## interstitial Co in organosilicate glass (SiCOH), CH3/Si = 1/3, charge state +1, averaged over cells
r2SCAN meta-GGA results
remark: not checked against measurements; the glass is a bond-switching model
energy barrier to migrate 10 Å from the most stable site: 0.72 eV

## W at the Σ9 (114)[1-10] symmetric tilt grain boundary in fcc Rh, 0.82 at/nm² of solute
RPBE results
remark: the same calculation in r2SCAN missed its lab check
impurity segregation energy at its preferred segregation site, relative to its preferred site in bulk rhodium (negative if bound): -0.14 eV

## monoclinic hafnia, Sn–Si complex (SnHf–SiHf), charge +1, spin 1/2, about C1 symmetry, nucleus: Hf with 7 O at 2.02 to 2.31 Å, 2.14 Å from the atom with the most spin
r2SCAN on HSE06 geometries results
remark: the isotropic part lacks core polarization
Hf-177 isotropic HFCC: -14.7 MHz
¹⁷⁷Hf dipolar HFC A_dip (A∥ = A_iso + 2A_dip): -0.27 MHz

## InGaZnO4 (R3m) doped with bromine to 7.7×10²⁰ atoms/cm³ (1.56% of the oxygen sites), Ga and Zn on distinct layers, neutral supercell dopants, site coordinated by 1 Ga + 3 Zn, host r2SCAN lattice constants, SOC neglected
r2SCAN meta-GGA results
remark: the same calculation in HSE06 missed its lab check
theoretical carrier-induced bandgap shift at matched electron density (undoped host, uniform neutralising background): -0.001 eV
shift of the absorption edge to higher energy in the dopant-free host with the same number of extra electrons in jellium: 1.007 eV
conductivity effective mass of the undoped host with an equal electron concentration in jellium: 0.390 m_0
unscreened plasma frequency of the undoped host with the same number of electrons in a jellium background: 1.65 eV

## the reaction CH3OH* → CH2OH* + H* on Ir(211) precovered with 9.1 CO per nm², 1.09 nm² cell
optB88-vdW//rev-vdW-DF2 results
remark: the same calculation in rev-vdW-DF2 missed its lab check on clean surfaces' barriers; the layer rearranges into a higher form than its reference, and a lower one may exist
ETS − E(separately adsorbed products): 0.68 eV

## Co (space group P63/mmc), (2-1-10) surface, unreconstructed, terrace ending in a close pair of planes, vicinal to (10-10), lowest-energy edge termination in PBEsol, whose least coordinated atom is Co with 7 neighbours
RPBE on rescaled PBEsol geometries results
remark: not checked against measurements
γ_surf: 2.18 J/m²
lab value: Co (Fm-3m): mean surface energy = 2.282 J/m² (high temperature, near melting point)

## amorphous phase of In-Ga-Zn-O with 5:1:6 cation stoichiometry, In atom (with a share of the trapped electrons; neighbours O at 2.09, 2.09, 2.20 and 2.47 Å; nearest metal Zn at 2.66 Å; 1.92 Å from the defect) at an O vacancy holding one H (charge -1; as H on metal; the missing O was bonded to 2 In and 2 Zn; nearest metals Zn at 1.8 Å, In at 1.9 Å, In at 1.9 Å, Zn at 2.5 Å and Zn at 3.1 Å)
r2SCAN meta-GGA results
remark: a learned potential made the glass; the structure isn't a minimum in HSE06; metals trap two of the electrons, and in HSE06 such forms are almost never as stable as charge +1
change in s-orbital occupation in the atomic sphere relative to the same atom in the defect-free structure: 0.09

## β-Si3N4(0001) terminated with 6.0 NH2 and 6.0 NH groups per nm², reaction N-Zr(C5H5)(NH2)2* + NH3 → N-Zr(NH2)3* + CpH (co-reactant's ligand exchange; following N-H* + ZrCp(NMe2)3 → N-Zr(C5H5)(NMe2)2* + HNMe2 and then N-Zr(C5H5)(NMe2)2* + NH3 → N-Zr(C5H5)(NH2)(NMe2)* + HNMe2 and then N-Zr(C5H5)(NH2)(NMe2)* + NH3 → N-Zr(C5H5)(NH2)2* + HNMe2; the grafted Zr is bonded to one NH of the surface), A_cell = 1.50 nm²
transition-state theory on r2SCAN+rVV10 results
remark: this method missed its lab check on barriers; a higher saddle may lie on the way
log10(kf/s⁻¹) at 300 °C starting from the adsorbed pre-reaction complex: -2.4
log10(kf/s⁻¹) at 400 °C starting from the adsorbed pre-reaction complex: 0.1

## the gas-phase ligand exchange HfI4 + Al(C2H5)3 → Hf(C2H5)I3 + Al(C2H5)2I
PW6B95-D3(BJ)//ωB97X-D3(BJ) results
remark: not checked against measurements
molar reaction enthalpy ΔrH at T = 298 K: 6.5 kJ mol⁻¹

## C diffusion along the Σ7 (0001) twist grain boundary in hcp Ru
GGA-PBEsol results
remark: the same calculation in r2SCAN missed its lab check
ΔE_sub of C relative to the most stable C state there: 2.06 eV
ΔE(C_i) relative to the most stable C state there: 0.00 eV

## bare rutile GeO2(110), ordered monolayer of the sulfonic acid C12H26O3S (R-SO3H → RSO3* + H*, R = dodecyl, H* on a surface anion), 4.2 molecules per nm², 3 per cell
rev-vdW-DF2 results
remark: not checked against measurements; sensitive to the slab's thickness; not every molecule is bonded to the surface
ΔE_rxn per molecule (vs uncoated surface + gas, negative if favourable): -2.67 eV
reaction energy per unit area relative to the uncoated surface and gas-phase molecules (negative = favorable): -11.2 eV/nm²

## SiC (space group P63mc), interstitial O at the threading edge (a-type) dislocation, 4H polytype, Burgers vector 1/3⟨11-20⟩, line along [0001], glide plane (1-100), lowest core structure found, one defect per 10.1 Å of line
HSE06 on r2SCAN geometries results
remark: the same calculation in r2SCAN missed its lab check in Si; the clean core has a lower form, which was corrected for; may not be converged with the cell's size; a better reconstructed core would probably bind less
segregation energy to the dislocation with EF at VBM + 0.97 eV, sign chosen so that positive means attraction: 7.42 eV
segregation energy to the dislocation with EF at VBM + 1.89 eV, sign chosen so that positive means attraction: 6.46 eV

## first intermediate in the aqueous cleavage of the Si-O bond of Si(OH)F2-OSi(OH)3 (a cluster model of SiO2) by F⁻ with NH4⁺, 3 further explicit waters, etchant at 1 mol/L, its parts already together, associative path; at this point: adduct
ωB97M-V/SMD//B3LYP-D4 results
Wiberg bond order between the central Si and the leaving O: 0.68
intrinsic atomic orbital (IAO) charge on the Si center: 2.00 e
IAO partial charge of the leaving oxygen atom: -1.03 e

## rhombohedral yttrium oxyfluoride (space group R-3m), Y-site K (KY)
r2SCAN with HSE06 band edges results
remark: a further charge may be stable
minimum stable charge state: -2 e

## added sulfur atom in amorphous TiN, averaged over supercells, no ZPE correction
RPBE on rescaled r2SCAN geometries results
remark: not checked against measurements; an unconverged hop may be higher; one hop may have a higher saddle; for H in metallic glasses such barriers are mostly above the measured ones; a learned potential made the glass
overall activation barrier per atom for permeation from triplet S2 in the gas phase: 2.09 eV

## SiGe (F-43m) with 6.25% of the Si atoms replaced by S (1.5×10²¹ cm⁻³), ordered alloy, neutral dopants in a periodic supercell, undoped r2SCAN lattice parameters, -43m site symmetry, without SOC
r2SCAN meta-GGA results
remark: not checked against measurements; another form is close in energy, and other methods may prefer it; its carriers are neither clearly free nor bound
theoretical average in-gap impurity band energy relative to the VBM: 0.79 eV
theoretical low-energy edge of the impurity band in the forbidden gap, measured from the VB top: 0.24 eV
theoretical high-energy edge of the impurity band in the forbidden gap, measured from the top of the valence band: 1.00 eV
in-gap impurity band (IB) occupancy: 97 %
proportion of the impurity-induced gap states residing on sulfur: 13 %
in-gap IB weight on the NN atoms of S: 42 %

## unmodified gold (111), ordered monolayer of the amine C8H19N (R-NH2 → RNH2*, R = octyl), 3.92 molecules/nm², 2 per cell
rev-vdW-DF2 results
remark: without the herringbone reconstruction; not every molecule is bonded to the surface
total number of gauche linkages in the tails: 0 per cell
average number of bonds anchoring the adsorbate to the surface: 0.5 per molecule
adsorbate–surface N–Au bond length: 2.37 Å

## a-InGaZnO4 at a low density of 5.24 g/cm³, hydroxyl's O at interstitial H (charge +1)
r2SCAN with half a core hole results
remark: such values missed their lab check; a learned potential made the glass; some sites aren't minima in HSE06; some sites include a lasting rearrangement of the glass
O K-edge XANES onset-energy shift relative to the defect-free host at the same atom, averaged over the 3 sites coordinated by 1 In, 1 Ga and 1 Zn: 2.19 eV
shift of the O K-edge absorption onset relative to the same atom without the defect, mean over the 3 sites bonded to 3 Zn: 2.49 eV
first-moment (centroid) shift ΔE of the O K-edge absorption versus the same atom in the defect-free host, mean for 36 sites: 1.35 eV
change in centroid energy of an atom's O K-edge absorption on introducing the defect, lowest of 36 sites: 0.87 eV
maximum signed shift among 36 sites of the O K-edge NEXAFS centroid from that of the same atom in the defect-free cell: 1.97 eV

## ZrSiO4 (space group I41/amd), Y on Zr's site next to a vacancy of O, charge -1
r2SCAN meta-GGA results
remark: such values missed their lab check
initial-state O 1s core-level binding energy shift relative to the pristine crystal, averaged over 2 atoms at 3.4 Å from the defect center (lower value of 2 inequivalent site types at that distance): -0.44 eV
initial-state O 1s core-level binding energy shift relative to the pristine crystal for an atom 3.4 Å from the defect center (higher value of 2 inequivalent site types at that distance): -0.39 eV

## monoclinic (P21/c) HfO2 with S on 3.12% of the anion sites, stress-free, Hf32O62S2 cell
r2SCAN meta-GGA results
remark: not checked against measurements
total energy difference with respect to the polar Pca2_1 polymorph: -64.2 meV per formula unit

## surface reaction CH3CH2OH_ads → CH2CH2OH_ads + H_ads on Mo(110) with 2.7 × 10¹⁴ cm⁻² of preadsorbed CH2CHCH2, slab cell with a surface area of 1.12 nm²
harmonic transition-state theory on optB88-vdW//rev-vdW-DF2 results
remark: the same calculation in rev-vdW-DF2 missed its lab check on clean surfaces' barriers
log10 of the rate constant of the forward reaction in s⁻¹ at 200 °C: 5.7
log10 of the rate constant of the forward reaction in s⁻¹ at 300 °C: 6.9
log10 of the rate constant of the forward reaction in s⁻¹ at 400 °C: 7.7
log10 kb (s⁻¹ per site, unit coverages) at 300 °C: 4.1

## gas-phase dissociation La(NMe2)2(OH) → La(NMe2)(OH) + NMe2
B2GP-PLYP-D3(BJ)//ωB97X-D3(BJ) results
remark: not checked against measurements
ΔE_diss(0 K): 3.38 eV

## the gas-phase ligand exchange RhCl3 + Ga(CH3)3 → Rh(CH3)Cl2 + Ga(CH3)2Cl
CCSD(T)//ωB97X-D3(BJ) results
remark: not checked against measurements; a ground state's spin is unsure; a large T1 diagnostic
molar reaction enthalpy ΔrH at T = 298 K: -142.2 kJ mol⁻¹

## Al (aluminum) (space group Fm-3m), randomly distributed S_Al substitutional defects, 2.9 defects per 100 lattice sites
r2SCAN on PBEsol geometries results
remark: many defects may have changed form on relaxing
rough proportion of the projected density of states (PDOS) at the Fermi energy due to aluminum: 95 %
rough proportion of the projected density of states (PDOS) at the Fermi energy due to sulfur: 5 %

## monoclinic As2Se3 (space group P21/c), Li on As's site, on the 4e site with 3 Se neighbours at a mean 2.42 Å, in the growth that favours it most, with chemical potentials relative to the elements of -2.22 eV for Li and -0.34 eV for As
r2SCAN+rVV10 with HSE06 band edges results
remark: not checked against measurements
defect formation energy at the valence band maximum (q = +2): 0.18 eV
defect formation energy at the valence band maximum (q = +1): 0.74 eV
defect formation energy at the valence band maximum (q = 0): 1.16 eV
defect formation energy at the valence band maximum (q = -1): 2.34 eV
defect formation energy at the valence band maximum (q = -2): 3.31 eV
defect formation energy E^f for a mid-gap Fermi level: 1.16 eV

## amorphous ternary oxide containing gallium and zinc in a mole ratio of 2 to 1, Ga atom (bonded to 4 O; 1.96 Å from the defect) at an O vacancy with one H 3.4 Å away (charge +1; as H on metal; the missing O was bonded to 2 Ga and 1 Zn; the metals nearest to the vacant site are Ga at 1.7 Å, Ga at 2.0 Å, Zn at 2.1 Å, Ga at 3.3 Å and Zn at 3.4 Å)
r2SCAN meta-GGA results
remark: not checked against measurements; a learned potential made the glass; without the cell's charged background, about 0.2 eV higher per unit of positive charge; with the core hole its sign may differ
initial-state Ga 1s core-level shift (CLS) from the mean Ga binding energy in the defect-free film: 0.50 eV
initial-state contribution to the Ga 1s binding energy shift, referenced to the same atom with no defect present: 0.37 eV

## gaseous CrO2(OH)(OtBu), name: (tert-butoxo)(hydroxo)dioxochromium
binary-encounter-Bethe (BEB) theory on G0W0 levels//ωB97X-D3(BJ) results
remark: not checked against measurements
electron-impact ionisation rate coefficient for Maxwellian electrons at kT = 2 eV: 2.4e-16 m³/s
electron-impact ionisation rate coefficient for Maxwellian electrons at kT = 3 eV: 2.6e-15 m³/s
electron-impact ionisation rate coefficient for Maxwellian electrons at kT = 5 eV: 2.1e-14 m³/s
electron-impact ionisation rate coefficient for Maxwellian electrons at kT = 10 eV: 1.2e-13 m³/s

## C-type yttria, O-site N (NO), μ_tot(q = +1) = 0 μB, μ_tot(q = 0) = 1 μB
HISS results
remark: one charge is never the lowest (negative U); the spin is unsure; a lower electronic state was found; such values missed their lab check
Franck–Condon energy EFC in final charge state +1, from the ground-state geometry of initial charge state 0: 2.18 eV
Franck–Condon energy EFC in final charge state 0, from the ground-state geometry of initial charge state +1: 4.74 eV

## RuTi (space group Pm-3m), Ti-site Rh (RhTi), chemical potentials bounded by the elemental phases or spontaneous vacancy formation, competing compounds not considered
r2SCAN meta-GGA results
remark: not checked against measurements
dissolution energy of Rh from bulk Rh (Ru-rich): 0.97 eV
dissolution energy of Rh from bulk Rh (Ti-rich): 2.67 eV

## OsAl (space group Pm-3m), interstitial Ar (Ar_i) diffusion
r2SCAN+rVV10 on rescaled r2SCAN geometries results
remark: not checked against measurements; the small cell strains the interstitial, raising its energy; the small cell strains the saddle, raising its energy
activation barrier for 3D migration neglecting zero-point vibrational energy: 0.46 eV
energy barrier to diffusion in 3D with zero-point vibrational energy from r2SCAN: 0.45 eV

## amorphous Ga-Zn oxide (Ga:Zn = 1:5), O atom (bonded to 1 Ga and 3 Zn at 1.82 to 2.13 Å), defect-free, quenched sample 3
r2SCAN with semicore states results
remark: such values missed their lab check; a learned potential made the glass
electric quadrupole coupling constant C_Q of the O-17 nucleus: -1.73 MHz

## cluster of 2 Sb atoms on W(110) precovered with 0.5 ML of O at threefold sites in a (2×1) pattern, putative global minimum, unreacted with the surface
GGA-PBEsol results
remark: the same calculation in r2SCAN+rVV10 missed its lab check
energy released per atom when isolated adatoms aggregate into the cluster (positive if exothermic): -0.04 eV
detachment energy of one atom to an isolated adatom: -0.08 eV
average energy per atom needed to remove all atoms of the cluster from the surface to vacuum as free atoms: 3.66 eV